r²SCAN+rVV10 run on Nb2Ni5Te6 in P-1 finished: V/N = 20.4 Å3/atom
r2SCAN run on Cu2TiV in P4/nmm, #129 finished: V/N = 13.2 Å3/atom
r2SCAN run on AgBe4Cd3Sn8P16 in I-4 finished: V/N = 22.3 Å3/atom
r²SCAN+rVV10 run on Ga6Se7 in P21/m, #11 finished: V/N = 22.7 Å3/atom